Computed values

We ran rVV10 on KTl2TaSe4 [No. 121] (in the unit cell of RbTl2TaSe4) and found that its mh* (harmonic average over directions) is 0.533 m_e.